DFT results

- SiO2(101) (α-cristobalite, 4.9 NH2 nm⁻²), Cl atom (no bond to the surface; accepting 3 H bonds from N) of reacted HCl (split into Cl (with no bond to the surface) and H (on N)), θ = 0.61 nm⁻²: r2SCAN+rVV10 (remark: one of several forms of this termination; the surface is metastable, as it has a lower form; other products may be lower) minimum H-to-acceptor distance in H-bonds accepted from nitrogen donors 1.83 angstrom, vertical distance above the highest heavy atom of the adsorbate-free surface 1.7 angstrom